Calculated properties

crystal  case  functional  shortest Ru–Mo interatomic distance [Å]  q_Bader(Ru solute) [e]  extra boundary-normal displacement of the grains compared with the clean boundary (positive = expansion) [Å]
Ru at the Σ3 [1-10] symmetric tilt grain boundary with (111) boundary plane in bcc Mo  on Mo sites, solute coverage 2.91 atoms/nm²  r²SCAN  2.43  -1.03  -0.07